Computed values

## Mo2N (001)/SnF4 (001)
r²SCAN+rVV10 results
remark: this method failed a lab check: work of separation
ideal work of separation (W_sep): 1.18 J/m²

## KBr (100) on LuN (100)
r²SCAN+rVV10 with HSE06 band edges results
hole barrier from KBr into LuN: -3.53 eV
electron barrier from LuN into KBr: 0.922 eV

## Fm-3m Ir2P(111) on P-3m1 La2O3(0001)
r²SCAN+rVV10 results
shortest interfacial contact distance: 2.13 Å
interface dipole: 1.94 eV

## P42/mnm RuO2(101) on P63/mmc WSe2(0001)
r²SCAN+rVV10 results
shortest interfacial contact distance: 2.91 Å
interface dipole: 0.468 eV